r2SCAN meta-GGA predicts that the Li-Mo-Ni compound LiMo2Ni6 (Immm) has a net magnetic moment of 0.00 μB per atom.
r2SCAN meta-GGA gives La8Sb7 (lanthanum antimonide) (Fm-3m) a net magnetic moment of 0.09 μB per atom.
r2SCAN+rVV10 gives CuSr2O2Cl (R-3m) a net magnetic moment of 0.00 μB per atom.
r2SCAN meta-GGA gives Cs3Mg2F7 (cesium magnesium fluoride) (I4/mmm) a net magnetic moment of 0.00 μB per atom.
r2SCAN meta-GGA predicts that SrPdO2 (strontium palladium oxide) (P4/mmm) has a net magnetic moment of 0.00 μB per atom.
r2SCAN meta-GGA predicts that Ti5(CN2)N5 (Pmmm) has a net magnetic moment of 0.00 μB per atom.
r2SCAN+rVV10 gives Hg2SiO4 (Fddd) a net magnetic moment of 0.00 μB per atom.
r2SCAN meta-GGA predicts that the Li-Nb-Rh-Pt compound Li2Nb8Rh7Pt2 (I4/mmm) has a net magnetic moment of 0.00 μB per atom.
r2SCAN+rVV10 predicts that Sn2TeO7 (P-1) has a net magnetic moment of 0.00 μB per atom.
r2SCAN+rVV10 gives PbSiO4 (Cmcm) a net magnetic moment of 0.00 μB per atom.
r2SCAN meta-GGA gives SrPtP (strontium platinum phosphide) (P21/c) a net magnetic moment of 0.00 μB per atom.
r2SCAN meta-GGA predicts that Th27As2O51 (I-4m2) has a net magnetic moment of 0.00 μB per atom.
r2SCAN meta-GGA predicts that LuPtTe (lutetium platinum telluride) (P4/nmm) has a net magnetic moment of 0.00 μB per atom.
r2SCAN+rVV10 predicts that ZrGeTe3 (R-3) has a net magnetic moment of 0.00 μB per atom.
r2SCAN meta-GGA gives CaAl2O4 (calcium aluminum oxide) (P2/m) a net magnetic moment of 0.00 μB per atom.
HSE06+D3 predicts that TaICl (F-43m) has a net magnetic moment of 0.00 μB per atom.
r2SCAN meta-GGA predicts that the Mg-Ir-Ga compound MgIrGa (Pnma) has a net magnetic moment of 0.00 μB per atom.
r2SCAN meta-GGA gives Ba2OTe (P4/nmm) a net magnetic moment of 0.00 μB per atom.
r2SCAN meta-GGA gives In2Mo3O12 (indium molybdenum oxide) (Pbcn) a net magnetic moment of 0.00 μB per atom.
r2SCAN meta-GGA gives CsYNi4As4 (cesium yttrium nickel arsenide) (P4/nmm) a net magnetic moment of 0.00 μB per atom.
r2SCAN meta-GGA gives Na3VO4 (sodium vanadium oxide) (P-421c) a net magnetic moment of 0.00 μB per atom.
GGA-PBEsol gives Ca3S2F2 (R-3m) a net magnetic moment of 0.00 μB per atom.
GGA-PBE gives the La-Ni compound LaNi2 (P6/mmm) a net magnetic moment of 0.07 μB per atom.
r2SCAN meta-GGA predicts that the Pd-Hg-Cd compound PdHgCd2 (Fm-3m) has a net magnetic moment of 0.00 μB per atom.
r2SCAN+rVV10 predicts that BiRa3BO3 (Pmn21) has a net magnetic moment of 0.00 μB per atom.
r2SCAN+rVV10 gives PbThF8 (lead thorium fluoride) (P-4) a net magnetic moment of 0.00 μB per atom.
r2SCAN+rVV10 gives Bi2Cs3Br9 perovskite a net magnetic moment of 0.00 μB per atom.
r2SCAN meta-GGA predicts that ice VIII (H2O) (I41/amd) has a net magnetic moment of 0.00 μB per atom.
r2SCAN+rVV10 gives Cu3Br2Cl (C2/m) a net magnetic moment of 0.00 μB per atom.
r2SCAN+rVV10 predicts that BaSnS3 (barium tin sulfide) (Pnma) has a net magnetic moment of 0.00 μB per atom.
GGA-PBE gives LiPt7 (Fm-3m) a net magnetic moment of 0.00 μB per atom.
r2SCAN meta-GGA gives CaAlSi (calcium aluminum silicide) (P63/mmc) a net magnetic moment of 0.00 μB per atom.